Compound & Space group & Theory & Result \\
\hline
monoclinic InC & #7 & r2SCAN+rVV10 & volume 17.5 Å³/atom \\
tetragonal Fe₉Co₄(510) slab & #87 & r²SCAN & surface energy 2.67 J/m2 \\
HfMoO5 & P4/n & r2SCAN+rVV10 & formation energy -2.77 eV/atom \\
monoclinic NiPdAu₃ & #8 & GGA-PBEsol & bulk modulus 190 GPa \\